Computed values

## 2H-TaS2, nitrogen substituting for sulfur, 1 in 16
PBE+D3(BJ) results
energy of substitution: 1.52 eV

## orthorhombic SnTi3(001) slab (#63), 9.4 Å film
PET-MAD-S 1.6 (machine-learned potential) results
surface energy per unit area: 1.69 J m-2